1. monoclinic hafnia in P2_1/c, In replacing Hf adjacent to In replacing Hf, ground-state configuration in each charge state: hybrid DFT (HSE06) (remark: the pair may not be bound; its two charges lie on unlike sites or axes; not checked against measurements) CTL (0/-2) referenced to the valence band edge, cell volume changed hydrostatically by -1.5% 1.325 eV, CTL (0/-2) referenced to the valence band edge, cell volume changed hydrostatically by +1.5% 1.289 eV, CTL (0/-2) referenced to the valence band edge, -2% in-plane biaxial strain on (001) 1.392 eV, CTL (0/-2) referenced to the valence band edge, +2% in-plane biaxial strain on (001) 1.273 eV, ε(0/-2) − E_VBM under [100] uniaxial stress at -1% strain 1.335 eV, ε(0/-2) − E_VBM under [100] uniaxial stress at +1% strain 1.274 eV
2. Hf0.25Zr0.75O2 (polar orthorhombic Pca2₁) doped with La on 6.25% of the cation sublattice and charge-balanced by vacancies on 1.56% of O sites, no applied stress, one SQS realization with cell contents Zr23Hf7La2O63: r²SCAN+rVV10 mass per unit volume 6.995 g/cm³, effective polar phonon frequency ω_eff 294 cm^-1
3. wurtzite ZnO in P63mc, Cu on Zn's site next to In on Zn's site, charge +1, spin 1/2, about C1 symmetry, nucleus: Cu with 4 O at 1.91 to 2.14 Å, part of the defect and with the most spin: r²SCAN on HSE06 geometries (remark: transition-metal guests' couplings missed their lab check; the orbital term is left out, and may be large) anisotropic part (A∥ − A_iso)/2 of the ⁶³Cu hyperfine interaction -240 MHz
4. amorphous ternary oxide containing gallium and zinc in a mole ratio of 1 to 2, Ga atom (bonded to 4 O; 3.68 Å from the defect) at an O vacancy (charge +2; the missing O was bonded to 3 Zn; nearest metals Zn at 2.1 Å, Zn at 2.7 Å, Zn at 2.7 Å, Ga at 3.2 Å and Zn at 3.3 Å): HSE06 on r²SCAN geometries (remark: such values missed their lab check; a learned potential made the glass; includes a lasting rearrangement of the glass) C_Q(⁷¹Ga) 13.2 MHz
5. pristine Pt(111), Xe atom (bonded to Pt of the surface) of reacted XeF2 (split into Xe (on Pt) and 2 × F (on Pt)), coverage 0.94 × 10¹⁴ cm⁻²: r²SCAN ΔSCF on r²SCAN+rVV10 geometries (remark: not checked against measurements; other products may be lower) work-function-corrected Xe 3d5/2 binding energy shift vs. Xe with 2 bonded F neighbours in XeF2 vapour (Φ of the adsorbate-free surface added) -5.13 eV, initial-state Xe 3d5/2 binding energy shift (vs. Xe bound to 2 F in gaseous XeF2, work function of the adsorbate-free surface added) -2.53 eV, final-state (FS) term of the Xe 3d5/2 CLS (ref. Xe bound to 2 F in XeF2 gas, adsorbate-free surface WF added) -2.60 eV
6. diffusion of the Si vacancy along the coincidence interface of tetragonal MoSi2(110) with Ru(0001), matched at 7:19 surface cells, rotated by 4.2°, Ru strained by 1.6% and 1.3%: DFT (r2SCAN) (remark: this method missed its lab check; an idealized interface) segregation energy relative to the same defect in bulk MoSi2 (negative = favourable) -0.77 eV
7. reaction SiH3Cl* → SiH3* + Cl* on Ni-terminated δ-Ni2Si(100) (axes b < a < c) precovered with 5.7 Cl per nm², simulation cell of 1.05 nm² in the surface plane: harmonic transition-state theory on optB88-vdW//rev-vdW-DF2 (remark: the same calculation in rev-vdW-DF2 missed its lab check on clean surfaces' barriers; the barrier may be too high, as the path starts above the reactants' lowest state) log10 of the site-normalized backward rate constant in s⁻¹ at unit coverages, 300 °C 8.8, log₁₀ of the reaction probability per gas-surface collision at 300 °C, without blocking by the layer 0.0
8. Bi3SbTe6 in R-3m, Ar at an interstitial site, ordered alloy, elemental reference states for all atomic chemical potentials: hybrid DFT (HSE06) (remark: a lower state may be missing; not checked against measurements) defect formation energy at mid-gap 2.10 eV, favored charge state for the Fermi level at the gap center 0.00 e, charge-state 0 formation energy (EF at the VB maximum) 2.10 eV
9. zirconium mononitride in Fm-3m, V_Zr–S complex: r²SCAN+rVV10 on rescaled r²SCAN geometries (remark: not checked against measurements; the lowest interstitial has a host atom off its site, which may take a high barrier to reach; in the undisturbed crystal it would dissolve less, bind to vacancies much more strongly and perhaps move faster; the small cell strains the interstitial, raising its energy) log₁₀(N_vac/N_host) for a trapped S fraction of 0.5 at T = 100 °C -26.3, log₁₀(N_vac/N_host) for a trapped S fraction of 0.5 at T = 400 °C -14.7, log₁₀(N_vac/N_host) for a trapped S fraction of 0.5 at T = 800 °C -9.2
10. pristine Ru(0001), surface Ru atom (bonded to 9 Ru, and to O of the adsorbate; 0.1 Å above the adsorbate-free surface's top heavy atom; one of 3 alike) beside intact adsorbed Hf(OiPr)4, coverage 0.63 × 10¹⁴ cm⁻²: r²SCAN ΔSCF on r²SCAN+rVV10 geometries (remark: its lab check passed, but had no case like this) EB(Ru 3d5/2) (EF = 0, calibrated to one experimental line) 279.84 eV, Ru 3d5/2 relative binding energy (substrate line set to zero) -0.16 eV, Ru 3d5/2 CLS in the initial-state approximation, relative to the substrate peak -0.08 eV, final-state relaxation term in BE(Ru 3d5/2) − BE(substrate Ru 3d5/2) -0.08 eV
11. germanium in Fd-3m, F_i at the core of the undissociated screw dislocation, Burgers vector 1/2⟨110⟩, line along ⟨110⟩, core structure: glide set, reconstructed with a double period, one defect per 16.1 Å of line: dielectric-dependent r²SCAN hybrid on r²SCAN geometries (remark: the same calculation in r2SCAN missed its lab check in Si; an electronic state is unsure) binding energy to the dislocation, positive if they attract, Fermi level 48% of the way up the gap, charge +1 at the core and -1 in the bulk 0.82 eV
12. the reaction CH3CH2OH* → CH3CH2O* + H* on Rh(111) precovered with 1.9 acac per nm², 1.57 nm² cell, acac: acetylacetonate: harmonic transition-state theory on RPBE//rev-vdW-DF2 (remark: the barrier may be too high, as the path starts above the reactants' lowest state; any barrier to entering the layer is left out) log₁₀ of the reaction probability per gas-surface collision at 300 °C, without blocking by the layer -14.8
13. amorphous In-Ga oxide (In:Ga = 1:1), O atom (neighbours Ga at 1.85 Å (which has 4 O), Ga at 1.89 Å (4 O), In at 2.15 Å (3 O); 3.87 Å from the defect) at an O vacancy holding one H (charge 0; as H on metal; the missing O was bonded to 3 In and 1 Ga; nearest metals Ga at 2.1 Å, In at 2.5 Å, In at 2.7 Å, In at 3.2 Å and In at 3.2 Å): HSE06 on r²SCAN geometries (remark: a learned potential made the glass; this form is never the stable one in HSE06) spin-up minus spin-down s-electron count in the atomic PAW sphere 0.006 electrons, p-projected spin density integrated over the atomic PAW sphere 0.049 electrons
14. SiOₓ glass (x = 1.5, simulated as Si44O66), reaction Si-Si + H2 → Si-H + H-Si of one molecule with one Si-Si bond, at one 2.34 Å bond picked as typical, with the attacked Si bonded to 2 O and 2 Si, and the leaving Si to 4 Si at angles of 96°, 97° and 104° to the bond, in the product: r²SCAN+rVV10 (remark: the glass is a bond-switching model) atoms-in-molecules (AIM) charge on the Si undergoing attack 2.27 e, Bader charge on the leaving Si atom 0.92 e, Bader charge on the attacking H atom of the molecule -0.69 e, transferred-H Bader charge -0.60 e
15. corundum (aluminum oxide), Ca replacing Al adjacent to a missing O atom, charge 0, spin 1/2, about C1 symmetry, nucleus: Al with 5 O at 1.83 to 1.96 Å, with the most spin: PBEsol on HSE06 geometries (remark: the isotropic part lacks core polarization) isotropic hyperfine parameter a for ²⁷Al 249 MHz, b(²⁷Al) = (A∥ − A_iso)/2 18.3 MHz
16. sphalerite zinc(II) selenide, Si replacing Zn, charge state +2, free-carrier scattering neglected, defect concentration 1 × 10²⁰ cm⁻³: PBEsol (partly with r²SCAN force constants) + T-matrix and Boltzmann transport (remark: the same calculation in r2SCAN missed its lab check on dopants that give free carriers) lattice thermal conductivity at 300 K with defect scattering from the mass difference only 17.2 W/m-K